{"formula": "Be2CdS2Se", "sg": "Imm2", "case": "ε_[100] = +0.8%, uniaxial", "xc": "DD-r2SCANH", "calculated min. direct gap [eV]": 3.286}
{"formula": "Ni2AuZn", "sg": "Cmmm", "xc": "r²SCAN", "cell volume per atom [Å^3/atom]": 12.9}
{"formula": "intermetallic V3Zn", "sg": "Cmmm", "xc": "HSE", "remark": "without LO-TO splitting", "ω_max(Γ) [1/cm]": 241}
{"formula": "SrSnCl6 (strontium tin chloride)", "sg": "Fm-3m", "xc": "GGA-PBEsol", "electron band mass [m_0]": 0.45}
{"formula": "intermetallic SrCu2Al", "sg": "R-3m", "xc": "r²SCAN", "cell volume per atom [Å^3/atom]": 21.1}
{"formula": "intermetallic TaW5Li4", "sg": "Cmmm", "xc": "LDA", "density of states N(E) averaged over approximately EF ± 0.4 eV [states/eV per atom]": 0.839}
{"formula": "Pt4GeSi", "sg": "P4/mmm", "xc": "HSE", "lowest optical phonon frequency at Γ (imaginary shown as negative) [1/cm]": 73.28}
{"formula": "NbRuSi (niobium ruthenium silicide)", "sg": "P4/nmm", "xc": "r²SCAN", "heat of formation [eV/atom]": -0.58}
{"formula": "SrCa3O4 (strontium calcium oxide)", "sg": "Pm-3m", "case": "biaxially strained by +3% in the (001) plane", "xc": "rigid-ion Morse (force field)", "strain energy Es [meV atom⁻¹]": 18.25, "average in-plane normal stress (+ tensile, − compressive) [GPa]": 6.148}
{"formula": "BaPtAuIn", "sg": "R3m", "xc": "r²SCAN", "phonon-limited basal-plane resistivity at 300 K [μΩ·cm]": 15.73, "ρph(300 K) along c [μΩ·cm]": 80.84, "total EPC strength λ": 0.452, "electron mean free path (EMFP) at 300 K [nm]": 7.633}
{"formula": "MgPtPd2", "sg": "P4/mmm", "case": "-1% biaxial strain in the (001) plane", "xc": "optPBE-vdW", "remark": "without LO-TO splitting", "ω_max(Γ) [1/cm]": 254}
{"formula": "CsKAgSb (cesium potassium silver antimonide)", "sg": "P21/m", "case": "biaxially strained by -3.6% in the (001) plane", "xc": "HSE", "lowest optical phonon frequency at Γ (imaginary shown as negative) [1/cm]": 39.62}
{"formula": "KLi2VO4 (potassium lithium vanadium oxide)", "sg": "I-42m", "xc": "SOGGA11", "remark": "doubtful: it relaxed to a cell whose proportions differ from the given one's by over 8%", "calculated min. direct gap [eV]": 3.855}
{"formula": "HfPt2Cu", "sg": "P4/mmm", "xc": "LAK", "remark": "doubtful: it includes the strain energy of another functional's geometry", "heat of formation [eV/atom]": -0.79}
{"formula": "W3VCN", "sg": "Imm2", "case": "+3% biaxial strain in the (010) plane", "xc": "LDA (VWN)", "density of states N(E) averaged over approximately EF ± 0.2 eV [states/eV per atom]": 0.444}
{"formula": "intermetallic La2InCd", "sg": "P4/mmm", "xc": "r²SCAN", "lowest optical phonon frequency at Γ (imaginary shown as negative) [1/cm]": 74.65}
{"formula": "Hg8Se5Te3", "sg": "P3m1", "xc": "PET-OMAD-S (machine-learned potential)", "lowest optical phonon frequency at Γ (imaginary shown as negative) [1/cm]": 11.21}
{"formula": "Mg4RbP2As", "sg": "P4/mmm", "xc": "r²SCAN", "calculated min. direct gap [eV]": 1.886}
{"formula": "Sn2Cd3S2Te3", "sg": "R-3m", "xc": "GGA-PBEsol", "cell volume per atom [Å^3/atom]": 25.4}
{"formula": "Na2SrO2 (sodium strontium oxide)", "sg": "P-3m1", "xc": "r²SCAN", "calculated min. direct gap [eV]": 3.429}
{"formula": "ScSbSe", "sg": "I4/mmm", "xc": "optB88-vdW", "density of states N(E) averaged over approximately EF ± 0.2 eV [states/eV per atom]": 0.106}
{"formula": "Y2Se2S", "sg": "P-1", "xc": "r²SCAN", "remark": "doubtful", "electron band mass [m_0]": 0.43}
{"formula": "Ti6PdSn", "sg": "Pm-3", "xc": "PET-OMAD-S (machine-learned potential)", "cell volume per atom [Å^3/atom]": 16.3}
{"formula": "Hf2NbSi (hafnium niobium silicide)", "sg": "P4/mmm", "case": "lattice fixed to that of Hf2NbGa", "xc": "GGA-PBEsol", "density of states N(E) averaged over approximately EF ± 0.2 eV [states/eV per atom]": 0.759, "⟨vF⟩ [10⁵ m/s]": 3.408, "polarization-averaged intraband plasma energy [eV]": 4.203, "Drude plasma frequency for light polarized in the basal plane [eV]": 4.592, "ωp ∥ c [eV]": 3.289, "(ρλ)_avg over directions [10⁻¹⁶ Ω m²]": 11.85}
{"formula": "intermetallic Y2ZnNi3", "sg": "R-3m", "xc": "HSE", "elastic tensor component C33 [GPa]": 191.0, "elastic tensor component C44 [GPa]": 20.37, "Voigt-Reuss-Hill Poisson ratio ν_VRH": 0.337, "longitudinal wave velocity of the polycrystalline aggregate [km s⁻¹]": 4.625, "polycrystalline transverse sound velocity [km s⁻¹]": 2.293, "θD^el [K]": 303.0}
{"formula": "AgMnO2", "sg": "P2/c", "case": "on the lattice of NaMnO2", "xc": "PBEsol+DMFT", "max. long-lived d moment (PM state) [μB]": 3.877, "instantaneous d-shell moment (maximum over sites) [μB]": 3.961}
{"formula": "GaAlAsSb", "sg": "Cc", "xc": "PET-OMAD-S (machine-learned potential)", "lowest optical phonon frequency at Γ (imaginary shown as negative) [1/cm]": 66.68}
{"formula": "Al2SeS", "sg": "Pmn21", "xc": "PET-MAD-S 1.6 (machine-learned potential)", "lowest optical phonon frequency at Γ (imaginary shown as negative) [1/cm]": 62.91, "average κL at 300 K [W/mK]": 5.254, "isotropic average of the lattice thermal conductivity tensor at 300 K in the absence of isotopic disorder [W/mK]": 5.358}
{"formula": "Sc3AlN4 (scandium aluminum nitride)", "sg": "Pm-3m", "case": "pressurized to 6 GPa", "xc": "GGA-PBEsol", "remark": "without LO-TO splitting", "ω_max(Γ) [1/cm]": 578}
{"formula": "SnCdS2 (tin cadmium sulfide)", "sg": "Pmmm", "xc": "rVV10", "cell volume per atom [Å^3/atom]": 23.2}
{"formula": "SnGe3Te4", "sg": "Pm-3m", "xc": "MACE-MPA-0 (machine-learned potential)", "remark": "doubtful: the cell and its end members may not have kept one structure", "mixing energy relative to SnTe and GeTe in the Fm-3m structure [meV atom⁻¹]": 19.60}
{"formula": "Pb5ZnSe6 (lead zinc selenide)", "sg": "C2/m", "xc": "HSE", "calculated min. direct gap [eV]": 1.373}